{"compound": "HfN", "space_group": "Fm-3m", "system": "argon trapped by the nitrogen vacancy", "method": "PBEsol on rescaled r2SCAN geometries", "remark": "not checked against measurements; the small cell strains the interstitial, raising its energy", "log₁₀ cv for 50% Ar trapping at 100 °C (cv in vacancies per host atom)": -58.2, "log₁₀ cv for 50% Ar trapping at 400 °C (cv in vacancies per host atom)": -32.2, "log₁₀ cv for 50% Ar trapping at 800 °C (cv in vacancies per host atom)": -20.2}